formula; symmetry; case; method; remark; result
silicon (Si); -; (Al_{Si} + Cr_{i}) complex, charge 0, C3v symmetry, atom: the defect's Al, with 4 Si and 1 Cr as neighbours; HSE06 at r2SCAN's lattice; -; Einstein frequency along the stiffest axis (all other atoms fixed, 64-site supercell, single k-point) 444 cm^-1
zinc telluride (ZnTe); -; (H_{i} + H_{i}) complex, charge 0, nearly D2d symmetry, atom: one of the defect's two H, with 1 H as neighbours; DFT-r2SCAN; -; "Einstein frequency along the stiffest axis (all other atoms fixed) 3015 cm^-1; second-highest vibrational wavenumber from the single-atom partial Hessian (all other atoms frozen) 482 cm^-1; Einstein-oscillator wavenumber ν̃_E for one atom vibrating along its axis of smallest force constant in an otherwise rigid lattice 343 cm^-1"
beta-gallium oxide; -; (Hf_{Ga} + O_{i}) complex, charge +1, at a 6-fold site of Ga and a 3-fold site of O, C1 symmetry, atom: the defect's O, with 1 O, 1 Ga and 1 Hf as neighbours; HSE06 at r2SCAN's lattice; -; Einstein frequency along the stiffest axis (all other atoms fixed) 660 cm^-1
gallium arsenide (GaAs); -; (B_{Ga} + H_{i}) complex, charge -1, C3v symmetry, atom: the defect's H, with 1 B as neighbours; DFT-r2SCAN; -; "Einstein frequency along the stiffest axis (all other atoms fixed) 2360 cm^-1; second-highest vibrational wavenumber from the single-atom partial Hessian (all other atoms frozen) 986 cm^-1; Einstein-oscillator wavenumber ν̃_E for one atom vibrating along its axis of smallest force constant in an otherwise rigid lattice 985 cm^-1"
2H-molybdenum disulfide; -; (F_{S} + O_{S}) complex, 2H polytype, at the measured lattice, charge 0, Cs symmetry, atom: the defect's O, with 3 Mo and 1 F as neighbours; DFT-r2SCAN; -; "Einstein frequency along the stiffest axis (all other atoms fixed) 496 cm^-1; second-highest vibrational wavenumber from the single-atom partial Hessian (all other atoms frozen) 489 cm^-1; Einstein-oscillator wavenumber ν̃_E for one atom vibrating along its axis of smallest force constant in an otherwise rigid lattice 485 cm^-1"
bixbyite indium oxide; -; (Mo_{In} + N_{O}) complex, charge +1, C1 symmetry, atom: the defect's N, with 1 Mo, 3 In and 2 O as neighbours; DFT-r2SCAN; -; "Einstein frequency along the stiffest axis (all other atoms fixed) 809 cm^-1; second-highest vibrational wavenumber from the single-atom partial Hessian (all other atoms frozen) 390 cm^-1; Einstein-oscillator wavenumber ν̃_E for one atom vibrating along its axis of smallest force constant in an otherwise rigid lattice 353 cm^-1"
2H-tungsten disulfide; -; (Va_{W} + H_{i}) complex, 2H polytype, at the measured lattice, charge 0, Cs symmetry, atom: the defect's H, with 1 S as neighbours; DFT-r2SCAN; -; "Einstein frequency along the stiffest axis (all other atoms fixed) 2537 cm^-1; second-highest vibrational wavenumber from the single-atom partial Hessian (all other atoms frozen) 698 cm^-1; Einstein-oscillator wavenumber ν̃_E for one atom vibrating along its axis of smallest force constant in an otherwise rigid lattice 658 cm^-1"
4H-silicon carbide; -; (B_{Si} + Sc_{Si}) complex, 4H polytype, charge 0, C1 symmetry, atom: the defect's B, with 4 C as neighbours; DFT-r2SCAN; -; "Einstein frequency along the stiffest axis (all other atoms fixed) 787 cm^-1; second-highest vibrational wavenumber from the single-atom partial Hessian (all other atoms frozen) 708 cm^-1; Einstein-oscillator wavenumber ν̃_E for one atom vibrating along its axis of smallest force constant in an otherwise rigid lattice 528 cm^-1"
quartz (silica); P3_221, no. 154; point defect S_{O}, charge +1, C1 symmetry, atom: the defect's S, with 2 Si as neighbours; HSE06 at r2SCAN's lattice; -; Einstein frequency along the stiffest axis (all other atoms fixed) 397 cm^-1
gallium nitride (GaN); -; (Mn_{Ga} + Be_{i}) complex, charge +1, Cs symmetry, atom: the defect's Be, with 3 N, 3 Ga and 1 Mn as neighbours; DFT-r2SCAN; -; "Einstein frequency along the stiffest axis (all other atoms fixed) 765 cm^-1; second-highest vibrational wavenumber from the single-atom partial Hessian (all other atoms frozen) 677 cm^-1; Einstein-oscillator wavenumber ν̃_E for one atom vibrating along its axis of smallest force constant in an otherwise rigid lattice 484 cm^-1"
2H-tungsten diselenide; P6_3/mmc, no. 194; (Cl_{Se} + Cl_{Se}) complex, 2H polytype, at the measured lattice, charge 0, D3h symmetry, atom: the other of the defect's two Cl, with 3 W as neighbours; DFT-r2SCAN; the structure may be metastable in r2SCAN; "Einstein frequency along the stiffest axis (all other atoms fixed) 241 cm^-1; second-highest vibrational wavenumber from the single-atom partial Hessian (all other atoms frozen) 208 cm^-1; Einstein-oscillator wavenumber ν̃_E for one atom vibrating along its axis of smallest force constant in an otherwise rigid lattice 207 cm^-1"
aluminum nitride (AlN); -; (C_{N} + Va_{N}) complex, charge 0, Cs symmetry, atom: the defect's C, with 4 Al as neighbours; RPBE at r2SCAN's lattice; -; Einstein frequency along the stiffest axis (all other atoms fixed) 795 cm^-1
indium phosphide (InP); -; point defect Li_{In}, charge -2, Td symmetry, atom: the defect's Li, with 4 P as neighbours; DFT-r2SCAN; -; "Einstein frequency along the stiffest axis (all other atoms fixed) 380 cm^-1; second-highest vibrational wavenumber from the single-atom partial Hessian (all other atoms frozen) 380 cm^-1; Einstein-oscillator wavenumber ν̃_E for one atom vibrating along its axis of smallest force constant in an otherwise rigid lattice 377 cm^-1"
cubic diamond (carbon); -; (S_{C} + S_{C}) complex, charge 0, C2h but nearly D3d symmetry, atom: one of the defect's two S, with 1 S and 3 C as neighbours; DFT-r2SCAN; -; "Einstein frequency along the stiffest axis (all other atoms fixed) 1010 cm^-1; second-highest vibrational wavenumber from the single-atom partial Hessian (all other atoms frozen) 494 cm^-1; Einstein-oscillator wavenumber ν̃_E for one atom vibrating along its axis of smallest force constant in an otherwise rigid lattice 473 cm^-1"
cubic yttrium oxide; Ia-3, no. 206; (Al_{Y} + N_{O}) complex, charge 0, C1 symmetry, atom: the defect's N, with 1 Al, 3 Y and 3 O as neighbours; DFT-r2SCAN; -; "Einstein frequency along the stiffest axis (all other atoms fixed) 511 cm^-1; second-highest vibrational wavenumber from the single-atom partial Hessian (all other atoms frozen) 348 cm^-1; Einstein-oscillator wavenumber ν̃_E for one atom vibrating along its axis of smallest force constant in an otherwise rigid lattice 339 cm^-1"
magnesium oxide (MgO); -; (Ti_{Mg} + H_{i}) complex, charge 0, C3v symmetry, atom: the defect's H, with 1 Ti, 3 Mg and 3 O as neighbours; DFT-r2SCAN; -; "Einstein frequency along the stiffest axis (all other atoms fixed) 2034 cm^-1; second-highest vibrational wavenumber from the single-atom partial Hessian (all other atoms frozen) 1543 cm^-1; Einstein-oscillator wavenumber ν̃_E for one atom vibrating along its axis of smallest force constant in an otherwise rigid lattice 1508 cm^-1"
germanium (Ge); -; (P_{Ge} + P_{Ge}) complex, at the measured lattice, charge 0, D3d symmetry, atom: the other of the defect's two P, with 3 Ge and 1 P as neighbours; DFT-r2SCAN; "a nearby empty level may soften the modes too much; the cell may be too small; may depend on the cell's size and k-points"; "Einstein frequency along the stiffest axis (all other atoms fixed) 317 cm^-1; second-highest vibrational wavenumber from the single-atom partial Hessian (all other atoms frozen) 317 cm^-1; Einstein-oscillator wavenumber ν̃_E for one atom vibrating along its axis of smallest force constant in an otherwise rigid lattice 156 cm^-1"
wurtzite ZnO; P63mc; Li on Zn's site next to Si on Zn's site, charge +1, Cs symmetry, atom: the defect's Si, with 4 O as neighbours; DFT-r2SCAN; further local modes may be missing; "Einstein frequency along the stiffest axis (all other atoms fixed) 638 cm^-1; second-highest vibrational wavenumber from the single-atom partial Hessian (all other atoms frozen) 608 cm^-1; Einstein-oscillator wavenumber ν̃_E for one atom vibrating along its axis of smallest force constant in an otherwise rigid lattice 607 cm^-1"
zinc-blende boron nitride; -; point defect C_{N}, charge +1, C3v symmetry, atom: the defect's C, with 3 B as neighbours; DFT-r2SCAN; the structure may be metastable in r2SCAN; "Einstein frequency along the stiffest axis (all other atoms fixed) 974 cm^-1; second-highest vibrational wavenumber from the single-atom partial Hessian (all other atoms frozen) 939 cm^-1; Einstein-oscillator wavenumber ν̃_E for one atom vibrating along its axis of smallest force constant in an otherwise rigid lattice 610 cm^-1"
monoclinic ZrO2; P21/c; Cl on O's site next to a vacancy of Zr, charge -1, at a 3-fold site of O, C1 symmetry, atom: the defect's Cl, with 1 O and 2 Zr as neighbours; RPBE at r2SCAN's lattice; -; Einstein frequency along the stiffest axis (all other atoms fixed) 412 cm^-1
HfZrO4; Pc; C on O's site next to La on Hf's site, polar orthorhombic phase, Hf and Zr in alternate (001) planes, charge +1, at a 4-fold site of O, C1 symmetry, atom: the defect's C, with 2 O, 2 Zr, 1 Hf and 1 La as neighbours; DFT-r2SCAN; -; "Einstein frequency along the stiffest axis (all other atoms fixed) 780 cm^-1; second-highest vibrational wavenumber from the single-atom partial Hessian (all other atoms frozen) 657 cm^-1; Einstein-oscillator wavenumber ν̃_E for one atom vibrating along its axis of smallest force constant in an otherwise rigid lattice 549 cm^-1"
rutile tin dioxide; P4_2/mnm, no. 136; (N_{O} + H_{i}) complex, charge 0, Cs symmetry, atom: the defect's N, with 1 H and 3 Sn as neighbours; DFT-r2SCAN; -; "Einstein frequency along the stiffest axis (all other atoms fixed) 932 cm^-1; second-highest vibrational wavenumber from the single-atom partial Hessian (all other atoms frozen) 728 cm^-1; Einstein-oscillator wavenumber ν̃_E for one atom vibrating along its axis of smallest force constant in an otherwise rigid lattice 602 cm^-1"
zircon-type ZrSiO4; -; (N_{O} + P_{Si}) complex, charge -2, Cs symmetry, atom: the defect's P, with 1 N, 2 O and 1 Si as neighbours; DFT-r2SCAN; -; "Einstein frequency along the stiffest axis (all other atoms fixed) 744 cm^-1; second-highest vibrational wavenumber from the single-atom partial Hessian (all other atoms frozen) 548 cm^-1; Einstein-oscillator wavenumber ν̃_E for one atom vibrating along its axis of smallest force constant in an otherwise rigid lattice 524 cm^-1"